formula, method, remark, result
amorphous Sn76Mg24 oxide, r2SCAN+rVV10, a learned potential made the glass, phonon heat capacity C_v(500 K) in the harmonic approximation 0.494 kJ/(kg K); phonon heat capacity C_v(600 K) in the harmonic approximation 0.510 kJ/(kg K)
non-crystalline Y0.37Hf0.33Zr0.3O1.815, r2SCAN+rVV10, a learned potential made the glass, phonon heat capacity C_v(500 K) in the harmonic approximation 0.428 kJ/(kg K); phonon heat capacity C_v(600 K) in the harmonic approximation 0.441 kJ/(kg K)
amorphous Al62Si21B17 oxynitride with 47% N, r2SCAN+rVV10, a learned potential made the glass, phonon heat capacity C_v(100 K) in the harmonic approximation 0.207 kJ/(kg K); phonon heat capacity C_v(150 K) in the harmonic approximation 0.376 kJ/(kg K); phonon heat capacity C_v(200 K) in the harmonic approximation 0.530 kJ/(kg K); phonon heat capacity C_v(250 K) in the harmonic approximation 0.661 kJ/(kg K); phonon heat capacity C_v(300 K) in the harmonic approximation 0.770 kJ/(kg K); phonon heat capacity C_v(400 K) in the harmonic approximation 0.927 kJ/(kg K)
non-crystalline As34S34Se32, r2SCAN+rVV10, a learned potential made the glass, phonon heat capacity C_v(500 K) in the harmonic approximation 0.393 kJ/(kg K); phonon heat capacity C_v(600 K) in the harmonic approximation 0.396 kJ/(kg K)
non-crystalline C0.54Si0.46 (mass density 2.572 g cm⁻³), r2SCAN+rVV10, a learned potential made the glass; the glass is under strong stress, phonon heat capacity C_v(100 K) in the harmonic approximation 0.167 kJ/(kg K); phonon heat capacity C_v(150 K) in the harmonic approximation 0.348 kJ/(kg K); phonon heat capacity C_v(200 K) in the harmonic approximation 0.519 kJ/(kg K); phonon heat capacity C_v(250 K) in the harmonic approximation 0.664 kJ/(kg K); phonon heat capacity C_v(300 K) in the harmonic approximation 0.780 kJ/(kg K); phonon heat capacity C_v(400 K) in the harmonic approximation 0.941 kJ/(kg K)
non-crystalline Si0.54Mg0.29La0.11K0.06O1.565, r2SCAN+rVV10, a learned potential made the glass, phonon heat capacity C_v(500 K) in the harmonic approximation 0.814 kJ/(kg K); phonon heat capacity C_v(600 K) in the harmonic approximation 0.856 kJ/(kg K)
non-crystalline As28Ga12Ge11Se49, r2SCAN+rVV10, a learned potential made the glass, phonon heat capacity C_v(100 K) in the harmonic approximation 0.222 kJ/(kg K); phonon heat capacity C_v(150 K) in the harmonic approximation 0.269 kJ/(kg K); phonon heat capacity C_v(200 K) in the harmonic approximation 0.291 kJ/(kg K); phonon heat capacity C_v(250 K) in the harmonic approximation 0.303 kJ/(kg K); phonon heat capacity C_v(300 K) in the harmonic approximation 0.311 kJ/(kg K); phonon heat capacity C_v(400 K) in the harmonic approximation 0.318 kJ/(kg K)
a-Zr0.75Mo0.25, r2SCAN meta-GGA, a learned potential made the glass, phonon heat capacity C_v(100 K) in the harmonic approximation 0.198 kJ/(kg K); phonon heat capacity C_v(150 K) in the harmonic approximation 0.233 kJ/(kg K); phonon heat capacity C_v(200 K) in the harmonic approximation 0.248 kJ/(kg K); phonon heat capacity C_v(250 K) in the harmonic approximation 0.256 kJ/(kg K); phonon heat capacity C_v(300 K) in the harmonic approximation 0.260 kJ/(kg K); phonon heat capacity C_v(400 K) in the harmonic approximation 0.264 kJ/(kg K)
non-crystalline Zn0.67Ge0.28Al0.05O1.305, r2SCAN+rVV10, a learned potential made the glass, phonon heat capacity C_v(500 K) in the harmonic approximation 0.593 kJ/(kg K); phonon heat capacity C_v(600 K) in the harmonic approximation 0.612 kJ/(kg K)
non-crystalline Hf0.7Sr0.3O1.7, r2SCAN+rVV10, a learned potential made the glass, phonon heat capacity C_v(500 K) in the harmonic approximation 0.342 kJ/(kg K); phonon heat capacity C_v(600 K) in the harmonic approximation 0.352 kJ/(kg K)
amorphous Si70La13Zr10P7 oxide, r2SCAN+rVV10, a learned potential made the glass, phonon heat capacity C_v(100 K) in the harmonic approximation 0.228 kJ/(kg K); phonon heat capacity C_v(150 K) in the harmonic approximation 0.344 kJ/(kg K); phonon heat capacity C_v(200 K) in the harmonic approximation 0.438 kJ/(kg K); phonon heat capacity C_v(250 K) in the harmonic approximation 0.515 kJ/(kg K); phonon heat capacity C_v(300 K) in the harmonic approximation 0.580 kJ/(kg K); phonon heat capacity C_v(400 K) in the harmonic approximation 0.676 kJ/(kg K)
non-crystalline Ge23Se39Te38, r2SCAN+rVV10, a learned potential made the glass, phonon heat capacity C_v(100 K) in the harmonic approximation 0.191 kJ/(kg K); phonon heat capacity C_v(150 K) in the harmonic approximation 0.221 kJ/(kg K); phonon heat capacity C_v(200 K) in the harmonic approximation 0.236 kJ/(kg K); phonon heat capacity C_v(250 K) in the harmonic approximation 0.244 kJ/(kg K); phonon heat capacity C_v(300 K) in the harmonic approximation 0.248 kJ/(kg K); phonon heat capacity C_v(400 K) in the harmonic approximation 0.253 kJ/(kg K)
non-crystalline C0.8B0.15Si0.05 (mass density 2.049 g cm⁻³), r2SCAN+rVV10, a learned potential made the glass, phonon heat capacity C_v(500 K) in the harmonic approximation 1.30 kJ/(kg K); phonon heat capacity C_v(600 K) in the harmonic approximation 1.45 kJ/(kg K)
a-B14Co81W5, r2SCAN meta-GGA, a learned potential made the glass, phonon heat capacity C_v(500 K) in the harmonic approximation 0.407 kJ/(kg K); phonon heat capacity C_v(600 K) in the harmonic approximation 0.413 kJ/(kg K)
non-crystalline Hf0.87Zr0.13O2, r2SCAN+rVV10, a learned potential made the glass, phonon heat capacity C_v(100 K) in the harmonic approximation 0.119 kJ/(kg K); phonon heat capacity C_v(150 K) in the harmonic approximation 0.178 kJ/(kg K); phonon heat capacity C_v(200 K) in the harmonic approximation 0.225 kJ/(kg K); phonon heat capacity C_v(250 K) in the harmonic approximation 0.259 kJ/(kg K); phonon heat capacity C_v(300 K) in the harmonic approximation 0.285 kJ/(kg K); phonon heat capacity C_v(400 K) in the harmonic approximation 0.317 kJ/(kg K)
non-crystalline Si0.8B0.2OxNy (N/(N+O) = 0.8), r2SCAN+rVV10, a learned potential made the glass, phonon heat capacity C_v(500 K) in the harmonic approximation 0.998 kJ/(kg K); phonon heat capacity C_v(600 K) in the harmonic approximation 1.08 kJ/(kg K)
a-C9Fe71Ta20, r2SCAN meta-GGA, a learned potential made the glass, phonon heat capacity C_v(500 K) in the harmonic approximation 0.312 kJ/(kg K); phonon heat capacity C_v(600 K) in the harmonic approximation 0.316 kJ/(kg K)
non-crystalline Ga11Sb55Se18Te16, r2SCAN+rVV10, a learned potential made the glass, phonon heat capacity C_v(500 K) in the harmonic approximation 0.226 kJ/(kg K); phonon heat capacity C_v(600 K) in the harmonic approximation 0.226 kJ/(kg K)
non-crystalline Y0.63Sc0.21Zr0.09Hf0.07OxNy (N/(N+O) = 0.25), r2SCAN+rVV10, a learned potential made the glass, phonon heat capacity C_v(500 K) in the harmonic approximation 0.506 kJ/(kg K); phonon heat capacity C_v(600 K) in the harmonic approximation 0.519 kJ/(kg K)
a-B14Co34Fe52, r2SCAN meta-GGA, a learned potential made the glass, phonon heat capacity C_v(500 K) in the harmonic approximation 0.470 kJ/(kg K); phonon heat capacity C_v(600 K) in the harmonic approximation 0.476 kJ/(kg K)
a-Co74Fe12Zr14, r2SCAN meta-GGA, a learned potential made the glass; some cells are partly ordered, phonon heat capacity C_v(500 K) in the harmonic approximation 0.385 kJ/(kg K); phonon heat capacity C_v(600 K) in the harmonic approximation 0.388 kJ/(kg K)
amorphous As21Si15Te64, r2SCAN+rVV10, a learned potential made the glass, phonon heat capacity C_v(100 K) in the harmonic approximation 0.178 kJ/(kg K); phonon heat capacity C_v(150 K) in the harmonic approximation 0.206 kJ/(kg K); phonon heat capacity C_v(200 K) in the harmonic approximation 0.220 kJ/(kg K); phonon heat capacity C_v(250 K) in the harmonic approximation 0.228 kJ/(kg K); phonon heat capacity C_v(300 K) in the harmonic approximation 0.233 kJ/(kg K); phonon heat capacity C_v(400 K) in the harmonic approximation 0.238 kJ/(kg K)
a-B16Co20Fe56P8, r2SCAN meta-GGA, a learned potential made the glass, phonon heat capacity C_v(500 K) in the harmonic approximation 0.499 kJ/(kg K); phonon heat capacity C_v(600 K) in the harmonic approximation 0.507 kJ/(kg K)
amorphous Si20Te50S30, r2SCAN+rVV10, a learned potential made the glass, phonon heat capacity C_v(500 K) in the harmonic approximation 0.302 kJ/(kg K); phonon heat capacity C_v(600 K) in the harmonic approximation 0.306 kJ/(kg K)